Computed values

Calculations on PtHfSr₂O₆ (Fm-3m) (under 5 GPa pressure) with DFT-HSE06 yield a volume of 13 Å³/atom.